Calculated properties

[RPBE//r²SCAN+rVV10] clean dimer-reconstructed Si(001)-2×1, four dimers per supercell, reaction Ge2H6(g) → GeH3* + GeH3* (dissociative adsorption; the two halves go to facing atoms of two dimer rows) at whichever two nearby dimer atoms give the lowest path (bare Si and bare Si), 1.18 nm² cell (remark: not checked against measurements): adsorption energy before reaction, E(adsorbed) − E(separated) = 0.07 eV, reaction energy ΔE, separated reactants → product, at the most favorable site found = -1.76 eV
[ωB97M-V//r²SCAN+rVV10] hydroxylated (101) surface of α-cristobalite SiO2, 4.9 OH nm⁻², all single silanols, reaction Zn-O-H* + HfCl4 → Zn-O-HfCl3* + HCl (next cycle's ligand exchange; following O-H* + ZnMe2 → O-ZnMe* + CH4 and then O-ZnMe* + H2O → O-Zn(OH)* + CH4; the grafted Zn is bonded to one O and one OH of the surface), 1.63 nm² cell (remark: not checked against measurements): adsorption energy before reaction, E(adsorbed) − E(separated) = -2.04 eV, reaction energy ΔE, separated reactants → separated products = -0.43 eV, E(adsorbed products) − E(separated reactants), before desorption = -0.67 eV, desorption energy of the gaseous product = 0.24 eV